DFT results

Calculations on HfO2 (polar orthorhombic Pca2₁) doped with Lu on 6.25% of the cation sublattice and charge-balanced by vacancies on 1.56% of O sites (0% biaxial strain relative to the polar phase's (001) plane, lowest-energy orientation for this phase, one Hf30Lu2O63 SQS cell) with HSE06 on r²SCAN+rVV10 geometries (remark: not checked against measurements) yield a highest occupied electronic level measured from that of the polar Pca2_1 film, with energies lined up at the anions of 0.00 eV and a conduction band edge relative to that of the polar Pca21 film, with levels aligned at the anions of 0.00 eV.